First-principles data

Fe3Co (I4/mmm) was studied in r2SCAN+rVV10, where its DOS within ~0.4 eV of E<sub>F</sub> equals 0.442 states/eV per atom, its spin polarization near the Fermi level equals -41.03 % and its highest spin moment of any atom equals 2.871 Bohr magnetons. Ru3RhPt2 (P3m1) was studied in r2SCAN+D3(BJ), where its formation enthalpy equals 0.00 eV atom⁻¹. Lanthanum substituting for niobium (site 1 of 3) in NbSe<sub>2</sub> (niobium diselenide) (P-6m2, No. 187) (1 in 12) was studied in r2SCAN+D3(BJ), where its DOS within ~0.4 eV of E<sub>F</sub> equals 0.690 states/eV per atom. Al substituting for B in Hf4In2BN (P-3m1) (1 in 4) was studied in r2SCAN, where its unit-cell edge length a equals 3.348 Å, its c-axis length equals 14.95 Å, its ⟨d<sub>NN</sub>⟩ (dopant site, 6-fold coordination) equals 2.572 Å and its atomic volume change ΔΩ/Ω<sub>0</sub> equals 1.670 %. Within r2SCAN, TaNb5In2 (I4/mmm) is found to have an incompressibility of 153 GPa. Within optB86b-vdW, Nb<sub>4</sub>Ru<sub>5</sub>Zn (P4/mmm, No. 123) is found to have a DOS within ~0.4 eV of E<sub>F</sub> of 1.028 states/eV per atom. A neutral titanium-on-tellurium antisite defect (next to 3 Hf) in a sheet of Hf<sub>2</sub>TiSe<sub>2</sub>Te<sub>4</sub> (27-atom cell) was studied in v2-sregTM, where its DOS within ~0.4 eV of E<sub>F</sub> equals 0.572 states/eV per atom. Within BEEF-vdW, a neutral arsenic vacancy defect (site 4 of 4) in Ga<sub>3</sub>PAs<sub>2</sub> (Pm, No. 6) (24-atom cell, from the pure elements) is found to have an E<sub>f</sub> of 2.67 eV. Iron substituting for vanadium (site 3 of 3) in Ta<sub>4</sub>V<sub>3</sub>Rh (P4/mmm, No. 123) (1 in 12) was studied in mBEEF, where its DOS within ~0.4 eV of E<sub>F</sub> equals 0.975 states/eV per atom. Within LDA, phosphorus substituting for sulfur (site 2 of 2) in KHS (potassium hydrogen sulfide) (Pmc2<sub>1</sub>, No. 26) (1 in 8) (remark: doubtful: it includes the strain energy of another functional's geometry) is found to have a substitution energy of 3.09 eV. Germanium substituting for gallium (site 2 of 3) in U<sub>3</sub>Ga<sub>5</sub> (Cmmm, No. 65) (5% Ge) was studied in PBEsol+SOC, where its DOS within ~0.4 eV of E<sub>F</sub> equals 1.550 states/eV per atom. FeRh<sub>5</sub>Ga<sub>4</sub> (P4/mmm, No. 123) was studied in r2SCAN+rVV10, where its cell volume per atom equals 13.4 Å3/atom. Within MACE-MPA-0 (machine-learned potential), rhodium substituting for tantalum in TiAl3-type TaPd<sub>3</sub> (1 in 9) is found to have a substitution energy of 1.76 eV. Na6P2SbSe7 (Cm) (close pair) was studied in r2SCAN, where its defect pairing energy (negative when pairing is favourable) equals -1.126 eV. The (100) surface of NaAcPb2S4 (I4/mmm) (11.8 Å film) was studied in BEEF-vdW (remark: doubtful: it includes the strain energy of another functional's geometry), where its surface energy equals 0.35 J m⁻². A neutral sodium-on-potassium antisite defect in ordered K<sub>0.5</sub>Na<sub>0.5</sub>TaO<sub>3</sub> (Amm2, No. 38) (40-atom cell) was studied in HSE06, where its theoretical largest gap near E<sub>F</sub> equals 3.766 eV and its theoretical occupied-unoccupied gap equals 3.766 eV.